DFT results

Task: estimate the r2SCAN result for the point defect As_{i} (q = 0) in monoclinic ordered MoAs0.75P0.25 in #6 (calculated in a cell of 32 atoms).
Answer: maximum host-atom displacement 1.874 angstrom

Task: estimate the r2SCAN result for the point defect H_{i} (q = 0) in tetragonal ScAl5N6 in #115 (calculated in a cell of 48 atoms).
Answer: maximum host-atom displacement 0.236 angstrom

Q: What does r2SCAN give for a neutral Xe interstitial in LaBi2O4I in P4/mmm (32-atom cell)?
A: The maximum host-atom displacement is 2.253 angstrom.

Q: What does HSE06 give for a neutral O vacancy (site 2 of 4) in SiP2O7 in P21/c (40-atom cell)?
A: The maximum host-atom displacement is 0.224 angstrom.